A F_O center in Al2CaO4 [P21/m] (Wyck. 2e, frac. coords [0.04, 0.25, 0.7]) was studied in r²SCAN with HSE06 band edges, where its ε(+1/-1) − Ev equals 5.62 eV and its Ec − ε(+1/-1) equals 1.26 eV.